We ran PBEsol on HSE06 geometries on an interstitial Ta atom (Ta_{i}) in beta-N4Si3 (charge 0, spin 1/2, about S6 symmetry, nucleus: N with 3 Si at 1.75 to 1.76 Å and 1 Ta at 2.44 Å, 2.44 Å from the atom with the most spin, mean of 6 alike) and found that its isotropic hyperfine parameter A_iso of ¹⁴N is -0.86 MHz, its b(¹⁴N) in A∥ = a + 2b is 0.19 MHz, its quadrupolar coupling constant CQ for nitrogen-14 is -1.16 MHz and its atomic spin population (Voronoi partitioning) is 0.012 electrons.